HSE06 run on cubic Ca6SnSiNF (F-43m) (remark: doubtful: the cell and its end members may not have kept one structure) finished: enthalpy of mixing ΔH_mix from the Fm-3m end members Ca6Sn2NF and Ca6Si2NF = 6.057 meV per atom